First-principles data

With PBE+D3(BJ), we obtain for TaWMo₂Se₈ [#25] (+2.25% biaxial strain in (010), no Poisson relaxation) a mean density of states in a window of roughly ±0.4 eV centred on E_F of 0.249 states/eV per atom, a ΔE vs. the undeformed cell of 13.23 meV atom⁻¹ and a ⟨σ_∥⟩ (tension positive) of 4.602 GPa.

Calculations on K3Mn2F7 [I4/mmm] with DFT-r2SCAN yield a maximum local spin moment of 4.590 Bohr magnetons.

With DFT (LDA), we obtain for cuprite-type Ag2O [Pn-3m] a C44 of -4.23 GPa.

With DFT-r2SCAN, we obtain for Li₂Pt₄BiAsO₈ [#99] (remark: doubtful: it includes the strain energy of another functional's geometry) a ΔH_f of -1.12 eV atom⁻¹.